DFT results

1. NaLa(SeO3)2 (space group #14): DFT-r2SCAN average Bader volume per Na atom 9.0 Å3, average Bader volume per La atom 17.7 Å3, average Bader volume per Se atom 15.3 Å3, average Bader volume per O atom 15.0 Å3
2. C18H14F4N2O2 (space group #2): r2SCAN+rVV10 elastic stiffness constant C45 5.0 GPa, elastic stiffness constant C46 -10.9 GPa, elastic stiffness constant C56 -7.9 GPa
3. Ca4NpN4 (space group #12): DFT-r2SCAN first-neighbor distance r(Np–N) 2.17 Å, first-neighbor distance r(Ca–N) 2.41 Å
4. C3H5NO (space group #14): r2SCAN+rVV10 me*[010] 2.8 m_e, effective mass mn* for electrons 11° away from [101] 4.7 m_e, conduction-band effective mass along the [10−1] axis 11 m_e
5. CeHIBr (space group P-3m1): r2SCAN+rVV10 shifted to the HSE06 gap refractive index at 589 nm (E ⊥ c) 2.03, n (E ∥ c, λ = 589 nm) 1.99
6. K2NiI4 (space group #2): r2SCAN+U+rVV10 calculated band-gap energy 1.81 eV
7. Ga3Ge (space group #194): DFT-r2SCAN reflectivity for light of wavelength 450 nm 93 %, reflectivity for light of wavelength 550 nm 94 %, reflectivity for light of wavelength 633 nm 93 %, reflectivity for light of wavelength 650 nm 93 %
8. CuFeBr4 (space group I-4): r2SCAN+U+rVV10 electron band mass 15.00 m_e
9. Sc8GeP3Se4 (space group #166): DFT-r2SCAN 3d-projected electron count per Sc site in the occupied bands 1.8, centre of gravity of the occupied Sc 3d states with respect to the Fermi energy -3.19 eV, 4s-projected electron count per Ge site in the occupied bands 1.4, centre of gravity of the occupied Ge 4s states with respect to the Fermi energy -8.84 eV, 4p-projected electron count per Ge site in the occupied bands 3.4, centre of gravity of the occupied Ge 4p states with respect to the Fermi energy -2.22 eV
10. Cs3Bi2Br6Cl3 (space group P-3m1): DFT-HSE06 calculated band-gap energy 3.32 eV
11. ScMg3Zn8 (space group #160): DFT-r2SCAN EFG Vzz (Sc) -0.57 ×10²¹ V/m², asymmetry parameter η of the Sc EFG tensor 0.00, Sc quadrupolar coupling constant CQ (absolute value) 3.01 MHz, highest zero-field quadrupole resonance frequency of the Sc nuclei 0.646 MHz
12. LiCa2PuTe4 (space group #10): r2SCAN+rVV10 ΔE to next VB (same spin) 0.15 eV